According to r2SCAN+D3, Y(NH<sub>2</sub>)<sub>3</sub> (R3c) has a ΔE<sub>f</sub> of -0.69 eV atom⁻¹.